Calculated properties

[r²SCAN+D3(BJ)] BiSbSeTe2, freestanding sheet, isotropic in-plane strain of +3%: electron effective mass = 0.10 m_e
[RPBE] CoNiGeSi in P4mm, -3% biaxial strain in the (100) plane: calculated band gap = 0.00 eV
[GFN1-xTB (tight binding)] NbMoS4 in P-6m2, (0001) biaxial strain, ε = +2%: density of states at the Fermi level = 1.032 states/eV per atom, energy relative to the unstrained cell = 7.203 meV/atom, mean in-plane stress, positive in tension = 3.115 GPa
[HSE06@PBE] In3AlGa2Se6, freestanding sheet: calculated smallest direct gap = 2.575 eV